Compound; Symmetry; experiment; Method; Result
PO2; Cmc2_1, #36; PO2 (phase not stated): density 2.54 g/cm³ (single crystal, 296 K); r2SCAN+rVV10; "mass density 2.73 g/cc; energy relative to the most stable decomposition products 49 meV/atom; E_coh 5.05 eV atom⁻¹"
CaLa4As2Te; I4/mcm, #140; -; GGA-PBE; "mass density 6.23 g/cc; energy relative to the most stable decomposition products 80 meV/atom; E_coh 4.52 eV atom⁻¹; total DOS at the Fermi energy 0.81 per eV per atom"
LiCaAu2P2; P-3m1; -; r²SCAN; "mass density 7.23 g/cc; E_coh 3.59 eV atom⁻¹; total DOS at the Fermi energy 0.18 per eV per atom"
RhIrB; Pnma, #62; -; r²SCAN; "mass density 14.60 g/cc; energy relative to the most stable decomposition products 113 meV/atom; E_coh 6.43 eV atom⁻¹; total DOS at the Fermi energy 0.86 per eV per atom"
KAg2VS4; I-42m, #121; -; r2SCAN+rVV10; "mass density 3.95 g/cc; E_coh 3.83 eV atom⁻¹; total DOS at the Fermi energy 0.012 per eV per atom"
RbTaS3; Pnma; -; r2SCAN+rVV10; "mass density 4.91 g/cc; energy relative to the most stable decomposition products 12 meV/atom; E_coh 5.00 eV atom⁻¹"
NaSbO2(OH)2; Fdd2; -; r2SCAN+rVV10; "mass density 4.65 g/cc; energy relative to the most stable decomposition products 36 meV/atom; E_coh 4.01 eV atom⁻¹"
Cu5Au2O8; Immm, #71; -; r²SCAN; "mass density 6.99 g/cc; energy relative to the most stable decomposition products 58 meV/atom; E_coh 3.78 eV atom⁻¹; total DOS at the Fermi energy 0.10 per eV per atom"
6H-SiC; P63mc; density 3.21 g/cm³ (6H, calculated from cell, X-ray), cohesive energy 6.34 eV per atom (6H); r²SCAN; "mass density 3.22 g/cc; energy relative to the most stable decomposition products -300 meV/atom; E_coh 6.44 eV atom⁻¹"
NaGeIO6; P312, #149; -; r²SCAN; "mass density 4.72 g/cc; E_coh 3.71 eV atom⁻¹"
Ba2CoRuO6; P6_3mc, #186; -; r²SCAN; "mass density 6.71 g/cc; energy relative to the most stable decomposition products 17 meV/atom; E_coh 5.29 eV atom⁻¹"
lithium nickel oxide (LiNiO2); P2_1/c, #14; LiNiO2 (R-3m): density 4.78 g/cm³; r²SCAN; "mass density 4.86 g/cc; energy relative to the most stable decomposition products -7 meV/atom; E_coh 4.53 eV atom⁻¹"
Ni2Al2O5; Pmma, #51; -; r2SCAN+U; "mass density 5.00 g/cc; energy relative to the most stable decomposition products 36 meV/atom"
Zr2Mn3P; P63/mmc; -; r²SCAN; "mass density 6.81 g/cc; energy relative to the most stable decomposition products 133 meV/atom; E_coh 4.58 eV atom⁻¹; total DOS at the Fermi energy 0.49 per eV per atom"
LiOsN2; P6_3/mmc, #194; -; r²SCAN; "mass density 9.85 g/cc; energy relative to the most stable decomposition products 233 meV/atom; E_coh 4.84 eV atom⁻¹; total DOS at the Fermi energy 0.28 per eV per atom"
Nb9Cu; R-3m, #166; -; r²SCAN; "mass density 8.55 g/cc; energy relative to the most stable decomposition products 77 meV/atom; E_coh 6.10 eV atom⁻¹; total DOS at the Fermi energy 1.35 per eV per atom"